Task: estimate the PET-OMat-S (machine-learned potential) result for PdNi7Si8 (space group Cm).
Answer: E_f -0.5 eV per atom

Q: What does PBEsol+SOC give for Fe6PtNi (space group I4/mmm)?
A: The magnetization M is 2.0 Bohr magnetons per atom.

Q: What does r²SCAN give for Ca2Ir2Al (space group Immm) (+0.75% uniaxial strain along [001])?
A: The a-axis lattice constant is 3.954 angstrom, the cell length b is 5.698 angstrom, the c is 9.138 angstrom, the crystallographic density Dx is 7.929 g/cc, the average nearest-neighbour interatomic distance is 2.711 angstrom and the shortest Ir nearest-neighbour distance is 2.511 angstrom.

Q: What does PET-MAD-S 1.6 (machine-learned potential) give for SrCu2PbSb2 (space group P-3m1)?
A: The bulk modulus B0 is 51 GPa.

Q: What does HSE06 give for ZrNbGaC (space group P3m1)?
A: The cell volume per atom is 15 Å³ per atom.

Q: What does r²SCAN give for Hf6PtSn (space group P-3) ((0001) biaxial strain, ε = +3%)?
A: The calculated band gap is 0.0 eV.

Task: estimate the BLYP result for MnCr2GeSe6 (space group R3).
Answer: electronic density of states near the Fermi level (within about 0.2 eV) 0.329 states/eV per atom, spin polarisation near the Fermi level 76.14 % and largest local spin magnetic moment μ_spin 3.493 μ_B

Q: What does r²SCAN give for In3S4 (space group C2/m)?
A: The minimum In–neighbor distance d_min is 2.557 angstrom.

Q: What does HSE06 give for Cs2PdHgBr6 (space group I4/mmm) (uniaxial strain ε = -1% along [100])?
A: The cell volume per atom is 37 Å³ per atom.

Task: estimate the PBEsol result for Fe2Mn (space group P-3m1).
Answer: orbital magnetic moment of the most magnetic element 0.044 μ_B

Task: estimate the evGW0@PBEsol result for Na5AuAs2 (space group R-3m).
Answer: calculated band gap 0.9 eV

Q: What does MACE-MPA-0 (machine-learned potential) give for Ru2CuAl (space group P2/m)?
A: The Hill-averaged shear modulus GH is 74.52 GPa, the polycrystalline Young's modulus (Hill) is 199.0 GPa, the ν (Hill average) is 0.335, the longitudinal sound velocity vl (polycrystalline) is 5.800 km/s, the S-wave velocity of the polycrystalline material is 2.886 km/s and the Debye temperature (elastic) is 404.1 K.

Task: estimate the MS2 result for PtNi4 (space group I4/m) ((001) biaxial strain, ε = +2.4%).
Answer: electronic density of states near the Fermi level (within about 0.2 eV) 1.068 states/eV per atom, spin polarisation near the Fermi level -69.37 % and largest local spin magnetic moment μ_spin 0.903 μ_B

Task: estimate the HSE06 result for Hf2CoPd3Ge3 (space group Amm2).
Answer: E_f -0.6 eV per atom

Q: What does LDA give for Sc4ZrSe (space group C2/c)?
A: The electronic density of states near the Fermi level (within about 0.4 eV) is 1.139 states/eV per atom.

Q: What does EAM (force field) give for TiMo7 (space group Cmmm)?
A: The Hill-averaged shear modulus GH is 107.4 GPa, the polycrystalline Young's modulus (Hill) is 279.4 GPa, the ν (Hill average) is 0.301, the longitudinal sound velocity vl (polycrystalline) is 6.319 km/s, the S-wave velocity of the polycrystalline material is 3.374 km/s and the Debye temperature (elastic) is 446.9 K.